DFT results

TiTa2Ru4Al (P4/mmm), (110) surface, 4.4 Å film
functional: r2SCAN+SOC
remark: doubtful: it includes the strain energy of another functional's geometry
specific surface energy: 2.45 J/m^2

SrRhPdP2 (I-4m2), (100) surface, 6.2 Å film
functional: MACE-MPA-0 (machine-learned potential)
specific surface energy: 0.82 J/m^2

MgAuZn2 (I4/mmm, tetragonal), (100) facet, 8.1 Å thick
functional: r²SCAN
specific surface energy: 1.06 J/m^2

RuIr (Pmma, orthorhombic), (001) facet, 9.4 Å thick
functional: GGA-PBEsol
specific surface energy: 3.26 J/m^2

Sr5SnSe6 (C2/m, monoclinic), (010) facet, 13.1 Å thick
functional: HSE
remark: doubtful: it includes the strain energy of another functional's geometry
specific surface energy: 0.68 J/m^2

LuAgTe2 (P-421m, tetragonal), (100) facet, 10.3 Å thick
functional: PET-OMAD-S+D3(BJ) (machine-learned potential)
specific surface energy: 0.92 J/m^2

BaOsCoO6 (P312), (11-20) surface, 10.2 Å film
functional: r2SCAN+rVV10
remark: doubtful: it includes the strain energy of another functional's geometry
specific surface energy: 0.84 J/m^2

Au4CuGa (Cmmm, orthorhombic), (010) facet, 10.9 Å thick
functional: r²SCAN
specific surface energy: 0.86 J/m^2